Calculated properties

## KCoN (Pnma), no spin
r²SCAN results
ΔHf: -0.01 eV/atom

## rhombohedral YInB2O6 (R-3, no. 148)
r2SCAN+rVV10 results
ΔHf: -2.86 eV/atom

## orthorhombic lanthanum vanadium trioxide
r²SCAN results
ΔHf: -3.29 eV/atom

## monoclinic Rh2Er5O12 (C2/m, no. 12)
r²SCAN results
ΔHf: -2.93 eV/atom

## wurtzite beryllium telluride
r2SCAN+rVV10 results
ΔHf: -0.46 eV/atom

## cubic ordered Ga0.25Al0.75P (P-43m, no. 215)
HSE06 results
ΔHf: -0.68 eV/atom

## fergusonite lutetium orthotantalate (C2/c, no. 15)
r²SCAN results
ΔHf: -3.52 eV/atom

## triclinic W2NbMnLi4O12 (P1, no. 1)
r²SCAN results
ΔHf: -2.43 eV/atom

## rhombohedral Ti2HfC2 (R-3m, no. 166)
r²SCAN results
ΔHf: -0.84 eV/atom

## trigonal In2Bi2Se5 (P-3m1, no. 164)
r2SCAN+rVV10 results
ΔHf: -0.48 eV/atom

## orthorhombic TiLu2O5 (Cmcm, no. 63)
r²SCAN results
ΔHf: -3.63 eV/atom

## triclinic W8BiBa7O32 (P1, no. 1)
B3LYP results
ΔHf: -2.76 eV/atom

## half-Heusler PtScSb
r2SCAN+rVV10 results
ΔHf: -1.29 eV/atom

## tetragonal InNi2Sc2 (P4/mbm, no. 127)
GGA-PBEsol results
ΔHf: -0.55 eV/atom

## rhombohedral WMg3O6 (R3, no. 146)
r²SCAN results
ΔHf: -2.76 eV/atom

## cubic In32As32F (P-43m, no. 215), non-spin-polarized
r²SCAN results
ΔHf: -0.16 eV/atom